crystal	symmetry	theory	enthalpy of formation [eV per atom]	experiment
Ag5Al2F12	C2/m	r2SCAN	-2.29	-
HfPd4In3	I4/mmm	r2SCAN	-0.66	-
AmO8P2V	C2/m	r²SCAN+U	-2.81	-
CsCl-type rubidium chloride	-	r²SCAN+rVV10	-2.28	RbCl (B1, Fm-3m): formation enthalpy -435.4 kJ/mol (298.15 K)
TlPdH2F8	P-1	r²SCAN+rVV10	-1.68	-
Ba2BiCoO5	Cmc21	r²SCAN+U	-2.04	-
Cl4CsLiPu	P2_1/m	r²SCAN+rVV10	-2.25	-
AgSe3Sn2	Immm	r2SCAN	-0.35	-
Bi5Ca	Cmmm	r²SCAN+rVV10	-0.22	-
In3PdPt2Sc3	P-62m	r2SCAN	-0.98	-
I6MgPa	C2/m	r²SCAN+rVV10	-1.13	-
CdRhZr4	P4/mmm	r2SCAN	-0.36	-
SiSn6Ti10	P-31m	r2SCAN	-0.48	-
CePdSb	P6_3/mmc	r2SCAN	-1.19	-
Co2MoZn	Fm-3m	r2SCAN	0.04	-
In2N2Sr	P6_3/mmc	r2SCAN	-0.46	-
CeSbTe	Pnma	r²SCAN+rVV10	-1.39	-
FeGaMn	Pnma	r2SCAN	-0.10	-
CoO12P3TiZn	R3c	r²SCAN+U	-2.37	-
CScTi2Zn	P4/mmm	r2SCAN	-0.53	-
Ag2Ba4Rh	C2/m	r2SCAN	-0.22	-
CrO4W	Cmmm	r²SCAN+U	-2.25	-
Ba2Mg6Al	C2/m	r2SCAN	-0.04	-
L12 NiPt3	Pm-3m	r2SCAN	-0.09	-
CuS6Ti3	R-3	r2SCAN	-1.37	-
AlAsN2Ti4	P-6m2	r2SCAN	-1.33	-
As3GeLa2Pd4	P-4m2	r2SCAN	-0.99	-
AgGa2In4	Cc	r2SCAN	0.04	-
Cu2Sc6Sn	Immm	r2SCAN	-0.31	-
BaNbRbS4	P2_1/m	r²SCAN+rVV10	-1.68	-
NiAlGe	F-43m	r2SCAN	-0.42	-
BeNa4P2	R-3m	r2SCAN	-0.51	-